Compound  Symmetry  System  Theory  Remark  Result
α-cristobalite SiO₂(101) slab with single (Q3) silanols at a coverage of 4.9 nm⁻²  -  C atom (in CH5AlN; bonded to 3 H and Al) of the adsorbed product of the step O-AlMe2* + NH3 → O-AlMe(NH2)* + CH4 (earlier: AlMe3 monomer binds at O-H and loses Me as CH4), 0.61 nm⁻² coverage  PBEsol ΔSCF on r2SCAN+rVV10 geometries  not checked against measurements; the product may have lower forms  C 1s photoelectron binding-energy shift ΔEb, taking C bonded to 3 H and Al in gaseous (CH3)3Al as zero -0.41 eV
InGaZnO₄ quenched into the amorphous state at 3 K ps⁻¹  -  free of defects  r2SCAN with semicore states  such values missed their lab check; a learned potential made the glass  mean size of the quadrupole coupling C_Q of ⁶⁷Zn (highest of 7 quenched samples) 25.0 MHz; scatter (1σ) of the mean size of the quadrupole coupling C_Q of ⁶⁷Zn (over 7 quenched samples) 1.2 MHz; mean size of the quadrupole coupling C_Q of ⁷¹Ga (mean over 7 quenched samples) 17.3 MHz; mean size of the quadrupole coupling C_Q of ⁷¹Ga (lowest of 7 quenched samples) 15.9 MHz; mean size of the quadrupole coupling C_Q of ⁷¹Ga (highest of 7 quenched samples) 19.1 MHz; scatter (1σ) of the mean size of the quadrupole coupling C_Q of ⁷¹Ga (over 7 quenched samples) 1.1 MHz
baddeleyite-type HfO₂  -  copper incorporated on the hafnium sublattice, charge -1, spin 1, about C1 symmetry, nucleus: O with 1 Cu at 1.95 Å and 2 Hf at 2.05 to 2.06 Å, 1.95 Å from the atom with the most spin  r2SCAN on HSE06 geometries  the ground state is unsure  oxygen-17 quadrupole coupling constant (QCC) -5.11 MHz; integrated spin magnetization in the atom's Voronoi volume 0.268 electrons
vitreous MgSiO₃  -  reaction Si-O + NH3 → Si-NH2 + H-O of one molecule with one Si-O bond, site selected as typical, Si–O distance 1.63 Å, first shell of 4 O for the attacked Si and 2 Si for the leaving O, Si–O–Si = 125°  rev-vdW-DF2 on r2SCAN+rVV10 geometries  not checked against measurements; a learned potential made the glass; other bonds change too; the search is unsure in glasses with a metal  energy of the molecular precursor state relative to the gas-phase molecule plus the empty glass -0.89 eV
Nb₂N  P-31m, No. 162  ruthenium diffusing interstitially  DFT-r2SCAN  -  ruthenium Bader net charge in the minimum-energy state -1.12 e; Ru magnetic moment in the lowest-energy configuration 0.0 Bohr magnetons; defect-induced volume change upon relaxation, lowest-energy state 17.7 Å3; d_min(Ru-Nb) in the lowest-energy configuration 2.24 Å; d_min(Ru-N) in the lowest-energy configuration 2.27 Å
gaseous B(NCO)3  -  name: tris(isocyanato)borane  binary-encounter-Bethe (BEB) theory on Hartree-Fock orbitals with an ωB97M-V threshold  not checked against measurements  peak electron-impact TICS 12.9 Å²; electron energy at the peak of the ionisation cross section 96 eV
fluorinated hexagonal La2O3(0001), with 15.0 F per nm²  -  surface F atom (bonded to 4 La; 2.3 Å below the surface's top heavy atom; one of 4 alike)  r2SCAN ΔSCF on r2SCAN+rVV10 geometries  its lab check passed, but had no case like this; one of several forms of this termination; the surface is metastable, as it has a lower form; a little less sure, as it converged slowly  F 1s XPS binding energy on the vacuum scale with single-line experimental calibration 690.48 eV
clean 2×1-reconstructed Si(001) surface  -  gain peak (mostly the Ge-H stretch of GeH bonded to three Si) in the infrared difference spectrum (after less before, reacting groups only, field normal to the surface, 20 cm-1 line width) of the step SiH2Cl2(g) → SiHCl2* + H* (at neighbouring atoms of two dimers in one row (bare Ge and bare Ge)), 2.4 nm² per periodic cell  r2SCAN+rVV10  the product may have lower forms  harmonic frequency 2070 cm-1